DFT results

cubic ScAl₃(100)/TiO₂(100) [P4₂/mnm] contact; r²SCAN+rVV10 with HSE06 band edges (remark: this method failed a lab check: a barrier's change between two metals on one substrate); barrier height Φ_Bn 0.47 eV; barrier height Φ_Bp 2.91 eV
Si(111) contacted by CoSi₂, with segregated Y; r²SCAN with HSE06 band edges (remark: this method failed its lab check); barrier height Φ_Bn 0.57 eV; barrier height Φ_Bp 0.55 eV
AlN(000-1) contacted by RuO₂; r²SCAN with HSE06 band edges (remark: this method failed its lab check); barrier height Φ_Bn 3.90 eV; barrier height Φ_Bp 1.71 eV
CdZnTe₂(001) contacted by ScSi; r²SCAN with HSE06 band edges (remark: this method failed a lab check: a barrier's change between two contacts on one III–V crystal; this method failed a lab check: a barrier's change between two nitrides or other such compounds on Si or Ge); barrier height Φ_Bn 0.59 eV; barrier height Φ_Bp 0.89 eV
NiSi on GaAs(110); r²SCAN with HSE06 band edges (remark: this method failed a lab check: a barrier's change between two contacts on one III–V crystal; this method failed a lab check: a barrier's change between two nitrides or other such compounds on Si or Ge); barrier height Φ_Bn 0.60 eV; barrier height Φ_Bp 0.63 eV
Ga₂AsSb(001) contacted by Os; r²SCAN with HSE06 band edges (remark: this method failed a lab check: a barrier's change between two contacts on one III–V crystal; this method failed a lab check: a barrier's change between two nitrides or other such compounds on Si or Ge); barrier height Φ_Bn 0.04 eV; barrier height Φ_Bp 0.37 eV
NbPt2 on AlN(000-1); r²SCAN with HSE06 band edges (remark: this method failed its lab check); barrier height Φ_Bn 2.88 eV; barrier height Φ_Bp 2.73 eV
monolayer MoSi2N4 on Au(111); r²SCAN+rVV10 with HSE06 band edges (remark: this method failed a lab check: a barrier's change between two contacts, against spectra); barrier height Φ_Bn 0.832 eV; barrier height Φ_Bp 1.545 eV